crystal & system & theory & zero-point energy [eV] \\
\hline
gaseous InCpMe⁺ & singlet, cation of: (cyclopentadienyl)(methyl)indium & ωB97X-D3(BJ) & 3.290 \\